{"compound": "3C-carborundum", "space_group": "F4̄3m", "system": "Li dopant on a C site, charge state +3, off-site Li (interstitial–vacancy-like), free-carrier scattering neglected, defect concentration 1×10²⁰ cm⁻³", "method": "r²SCAN + T-matrix and Boltzmann transport", "remark": "this method missed its lab check on dopants that give free carriers; may not be converged in the phonon mesh", "κL (300 K, defect mass perturbation only) [W/mK]": 498}
{"compound": "the reaction TiCpCl3* + AlH2* → TiCpCl2* + AlH2Cl* on Al-terminated γ-TiAl(110)", "method": "harmonic transition-state theory on rev-vdW-DF2", "remark": "this method missed its lab check on barriers", "log10 k_fwd (s⁻¹ per site, unit coverages) at 200 °C": 9.4, "log10 k_fwd (s⁻¹ per site, unit coverages) at 300 °C": 9.9, "log10 k_fwd (s⁻¹ per site, unit coverages) at 400 °C": 10.3}